First-principles data

formula  symmetry  system  theory  remark  result
CsNaPo  No. 129  -  HSE06+BSE  -  median optical transition energy E_med 3.782 eV
Mn2Au3  No. 139  +3% biaxial strain parallel to (001)  DFT (PBEsol)  doubtful  spin-orbit-induced magnetic anisotropy energy (positive for an easy axis) 0.001 meV atom⁻¹; uniaxial magnetocrystalline anisotropy constant K_u (positive for easy axis) 0.014 MJ/m³
IrCuZnGa  No. 119  +2.4% biaxial strain parallel to (001)  PET-OMat-S (machine-learned potential)  -  average volume per atom 13.9 Å^3/atom
Co4Si  No. 87  in the ferromagnetic phase  DFT (r2SCAN)  -  magnetization M 1.28 μ_B/atom
BaLa2N2  No. 139  -  DFT (PBEsol)  -  average volume per atom 25.7 Å^3/atom
Pt4Fe4Ga  No. 139  -  DFT (r2SCAN)  -  C13 159.0 GPa; C33 271.2 GPa; C44 80.92 GPa; largest on-site spin moment 3.135 Bohr magnetons; Poisson's ratio (Voigt–Reuss–Hill average) 0.364; longitudinal wave velocity of the polycrystalline aggregate 4.420 km s⁻¹
ordered Si0.5Ge0.4Sn0.1  No. 44  P = 4 GPa  hybrid DFT (HSE06)  -  calculated smallest direct gap 0.587 eV
Cs2Rb2Ag2PAs  No. 6  -  DFT (PBEsol)  -  average volume per atom 32.7 Å^3/atom